Formula & Space group & Method & Remark & Result & experimental value \\
\hline
PdSrO2 & Cmcm & r²SCAN & - & computed band gap 0.98 eV & - \\
Al4RuSc & Pmma & r²SCAN & - & resistivity times mean free path along worst axis 24.9 ×10⁻¹⁶ Ω m² & - \\
Ni5AlSi2 & Pbam & r²SCAN & - & energy of formation -0.49 eV/atom & - \\
Pd3Zr3Sb4 & I-43d & r2SCAN shifted to the HSE06 gap & - & refractive index at long wavelengths 5.20; electronic permittivity 27.0; refractive index at 589 nm 4.28; onset of direct absorption at 1 per μm 1.15 eV; computed onset above band gap 0.32 eV; onset of direct absorption at 10 per μm 1.27 eV & - \\
K5CuO5C & Aem2 & r²SCAN & - & computed band gap 1.44 eV & - \\
PbCdCsAs2 & C2/m & r2SCAN+rVV10 & - & mean Bader basin volume (Cs) 35.3 Å³; mean Bader basin volume (Cd) 22.6 Å³; mean Bader basin volume (Pb) 32.5 Å³; mean Bader basin volume (As) 31.5 Å³ & - \\
Pd3LaGe & Cmcm & r²SCAN & - & mean Bader basin volume (La) 21.2 Å³; mean Bader basin volume (Pd) 19.7 Å³; mean Bader basin volume (Ge) 16.0 Å³ & - \\
PtLa4N2Te2 & C2/m & HSE06 & - & computed least direct gap 1.35 eV; computed band gap with spin-orbit coupling 1.14 eV; computed least direct gap with spin-orbit coupling 1.18 eV & - \\
Pd2SmSi & Pnma & r²SCAN & - & nearest neighbours (Pd–Si) 2.50 Å; nearest neighbours (Sm–Pd) 2.98 Å & - \\
Sn3Pd12Fe & P4/mmm & r²SCAN & - & magnetisation 0.22 T; spin polarisation at Fermi level -27 % & - \\
HgGdKTe3 & Cmcm & r2SCAN+rVV10 & - & sizes of spin moments (with spin-orbit coupling, Gd) 6.99 μB & - \\
PdMgAg2F6 & C2/m & r²SCAN & elastically unstable & density 5.80 g/cm³ & - \\
AuMgF6 & R-3 & r²SCAN & - & electron mass (in the ab plane) 16 m_e; electron mass (along c) 6.2 m_e & - \\
SnFeCaSrO6 & F-43m & r2SCAN+U & - & density 5.43 g/cm³ & - \\
SnZn6Cu6 & Immm & r²SCAN & - & mean Bader basin volume (Cu) 12.8 Å³; mean Bader basin volume (Zn) 13.5 Å³; mean Bader basin volume (Sn) 21.7 Å³ & - \\
Cu5Ni4La2 & Fmmm & r²SCAN & - & energy of formation -0.13 eV/atom & - \\
graphitic ZnO & - & r²SCAN & - & shear modulus 44.8 GPa; Young's modulus 123 GPa; Poisson ratio 0.37; density 5.97 g/cm³; hydrostatic bulk modulus 149 GPa; universal anisotropy index 0.62 & ZnO (4-coordinated): bulk modulus 142.6 GPa; ZnO (P63mc): shear modulus 44.2 GPa, Young's modulus 127 GPa (ceramic, 298 K, extrapolated to zero porosity), density 5.66 g/cm³ (300 K); ZnO (wurtzite, P63mc): Poisson's ratio 0.353 (single crystal, average computed from measured stiffnesses) \\
Zr6MoSb2 & P-62m & r²SCAN & - & unscreened plasma energy of free electrons 2.42 eV; least unscreened plasma energy over polarisations 1.85 eV; lowest plasmon 17.15 eV; sunlight absorbed by an opaque piece 41 %; daylight through a 10 nm film 22 %; width of hyperbolic range 0.00 eV & - \\
Rh5CoTa4 & P-1 & r²SCAN & - & sizes of spin moments (with spin-orbit coupling, Co) 1.18 μB & - \\
ZnRu3Y3 & Cmcm & r²SCAN & - & resistivity times mean free path along worst axis 23.6 ×10⁻¹⁶ Ω m² & - \\
LiMnS2 & Pnnm & r²SCAN & - & distance to the next valence band of its spin 0.00 eV & - \\
TaLaBa2O6 & R-3 & r²SCAN & - & field gradient Vzz (O) -1.25 ×10²¹ V/m²; field gradient's asymmetry (O) 0.80; quadrupole coupling size (O) 0.776 MHz; highest NQR line (O) 0.212 MHz & - \\
Pd4FeV & Pmmm & r²SCAN & - & nearest neighbours (Fe–Pd) 2.68 Å; nearest neighbours (V–Pd) 2.68 Å & - \\
Er4Sb3 & I-43d & r2SCAN+rVV10 & - & states at Fermi level with spin-orbit coupling 0.90 per eV per atom & - \\
Au4AgMg2Ca & R-3m & r²SCAN & - & elastic constant (C11) 124 GPa; elastic constant (C12) 69.3 GPa; elastic constant (C13) 46.4 GPa; elastic constant (C33) 43.2 GPa; elastic constant (C44) 21.8 GPa; elastic constant (C14) -18.1 GPa & - \\
Y3Pt4In4 & Immm & r²SCAN & - & resistivity times mean free path along worst axis 28.9 ×10⁻¹⁶ Ω m² & - \\
IrSc3 & Immm & r²SCAN & - & states at Fermi level with spin-orbit coupling 0.84 per eV per atom; cohesive energy with spin-orbit coupling 5.20 eV/atom & - \\
C15H16O4 & P21 & r2SCAN+rVV10 & - & nearest neighbours (C–H) 1.08 Å; nearest neighbours (C–O) 1.21 Å; nearest neighbours (C–C) 1.39 Å & - \\
Mn4CuS8 & F-43m & r²SCAN & - & absorption of a small sphere in water (400 to 700 nm) 16 μm²/μm³; absorption of a small sphere in water (700 to 1350 nm) 5.8 μm²/μm³ & - \\
Cu4FeSe4 & I-42m & HSE06 & - & computed gap of one spin 1.35 eV & - \\
GaCaSb & Cmcm & r2SCAN+rVV10 & - & field gradient Vzz (Ca) 0.83 ×10²¹ V/m²; field gradient's asymmetry (Ca) 0.47; quadrupole coupling size (Ca) 0.815 MHz; highest NQR line (Ca) 0.171 MHz; field gradient Vzz (Ga) 6.81 ×10²¹ V/m²; field gradient's asymmetry (Ga) 0.85 & - \\
CaSnH12P6O12 & R-3 & HSE06 & - & computed band gap 6.11 eV & - \\